Simulation summary

crystal; symmetry; lab value; theory; result
Ge5Te4S; Imm2; -; r²SCAN+rVV10; "ρ 5.82 g/cm^3; energy above the convex hull of competing phases 73 meV per atom; cohesive energy E_c 3.38 eV atom⁻¹"
neodymium oxysulfide; P-3m1, no. 164; density = 6.46 g/cm³ (293 K); HSE; "ρ 6.31 g/cm^3; energy above the convex hull of competing phases -119 meV per atom"